DFT results

r²SCAN+rVV10 predicts that Ba3In2O5Cl2 (I4/mmm) has a rigidity modulus of 38 GPa and a tensile modulus of 98 GPa.
r2SCAN meta-GGA gives chalcopyrite magnesium silicon phosphide a rigidity modulus of 38 GPa and a tensile modulus of 98 GPa.
r²SCAN+rVV10 predicts that GeSiSe3 (C2/m) has a rigidity modulus of 16 GPa and a tensile modulus of 40 GPa.
r2SCAN meta-GGA predicts that NbRu5 (Cmmm) has a rigidity modulus of 138 GPa and a tensile modulus of 358 GPa.
r2SCAN meta-GGA gives thulium nitride (Fm-3m) a rigidity modulus of 149 GPa and a tensile modulus of 354 GPa.
r²SCAN+rVV10 predicts that WNi8 (I4/mmm) has a rigidity modulus of 104 GPa and a tensile modulus of 275 GPa.
r2SCAN meta-GGA gives hexagonal Li2O2 (P63/mmc) a rigidity modulus of 58 GPa and a tensile modulus of 140 GPa.
r²SCAN+U predicts that NiVF6 (R-3) has a rigidity modulus of 35 GPa and a tensile modulus of 77 GPa.
r²SCAN+rVV10 gives Y4O4S3 (Amm2) a rigidity modulus of 51 GPa and a tensile modulus of 131 GPa.
r2SCAN meta-GGA predicts that tantalum arsenide (I41md) has a rigidity modulus of 104 GPa and a tensile modulus of 264 GPa.
r2SCAN meta-GGA gives MgNbPd6 (Fm-3m) a rigidity modulus of 83 GPa and a tensile modulus of 217 GPa.
r2SCAN meta-GGA gives YZr2N3 (P-3m1) a rigidity modulus of 158 GPa and a tensile modulus of 385 GPa.
r2SCAN meta-GGA predicts that Fe2Sc2Te5 (Cmc21) has a rigidity modulus of 28 GPa and a tensile modulus of 72 GPa.
r2SCAN meta-GGA predicts that In3AsP2 (Imm2) has a rigidity modulus of 32 GPa and a tensile modulus of 83 GPa.
r2SCAN meta-GGA gives SmPdIn (P-62m) a rigidity modulus of 24 GPa and a tensile modulus of 67 GPa.
r2SCAN meta-GGA predicts that DyIr2Si2 (P4/nmm) has a rigidity modulus of 71 GPa and a tensile modulus of 190 GPa.
r2SCAN meta-GGA predicts that Fe5IrSi2 (R3m) has a rigidity modulus of 77 GPa and a tensile modulus of 205 GPa.
r2SCAN meta-GGA gives La2IrGa (P21/m) a rigidity modulus of 19 GPa and a tensile modulus of 51 GPa.
r²SCAN+U gives LiMnTiO4 (C2/c) a rigidity modulus of 67 GPa and a tensile modulus of 170 GPa.
r2SCAN meta-GGA gives FeIrO4 (I41md) a rigidity modulus of 86 GPa and a tensile modulus of 229 GPa.
r²SCAN+rVV10 predicts that CuMg2InSe4 (I-42m) has a rigidity modulus of 19 GPa and a tensile modulus of 51 GPa.
r2SCAN meta-GGA predicts that Zr4RhSi (P4/mcc) has a rigidity modulus of 35 GPa and a tensile modulus of 97 GPa.
r²SCAN+rVV10 gives spinel tricobalt tetraselenide (Fd-3m) a rigidity modulus of 50 GPa and a tensile modulus of 127 GPa.
r2SCAN meta-GGA predicts that Zn2Al2S5 (P21) has a rigidity modulus of 30 GPa and a tensile modulus of 74 GPa.
r²SCAN+D4 gives HfTi4Se10 (P-3m1) a rigidity modulus of 23 GPa and a tensile modulus of 56 GPa.
r²SCAN+rVV10 gives Mg2Zn3SeS4 (I-4m2) a rigidity modulus of 26 GPa and a tensile modulus of 70 GPa.
r2SCAN meta-GGA gives Ba3Cd5 (P63/mmc) a rigidity modulus of 9 GPa and a tensile modulus of 25 GPa.
r2SCAN meta-GGA predicts that Hf3Co2In3 (P-62m) has a rigidity modulus of 69 GPa and a tensile modulus of 175 GPa.
r2SCAN meta-GGA predicts that CsLuCdTe3 (Cmcm) has a rigidity modulus of 13 GPa and a tensile modulus of 32 GPa.
r2SCAN meta-GGA predicts that Mg3Ga2S6 (R3) has a rigidity modulus of 21 GPa and a tensile modulus of 53 GPa.
r2SCAN meta-GGA gives Hf3AlN (Cmcm) a rigidity modulus of 108 GPa and a tensile modulus of 264 GPa. Experiment gives Hf3AlN (phase not stated) a shear modulus of 100 GPa (ceramic) and a Young's modulus of 246 GPa (ceramic).
DFT (PBEsol) predicts that Sc2Ir6B (Fm-3m) has a rigidity modulus of 144 GPa and a tensile modulus of 368 GPa.